First-principles data

| compound | symmetry | functional | result |
|---|---|---|---|
| La3Au4Al7 | #12 | r2SCAN | imaginary part of the interband dielectric function at 3 eV 11; imaginary part of the interband dielectric function at 5 eV 8.7 |
| Zr3MnIr2 | #65 | r2SCAN | ΔH_f -0.62 eV per atom |